At the revPBE level, a (010)-oriented surface of NbW3 [Cmmm, No. 65] (slab thickness = 4.5 Å) (remark: doubtful: it includes the strain energy of another functional's geometry) shows a surface energy σ of 2.8 J m⁻².